When VOF (Pnma, orthorhombic) is calculated with r2SCAN+U, the shear modulus is 50 GPa and the Young's modulus is 131 GPa.
When TlBaYSi3O9 (P-1, triclinic) is calculated with r²SCAN, the shear modulus is 42 GPa and the Young's modulus is 108 GPa.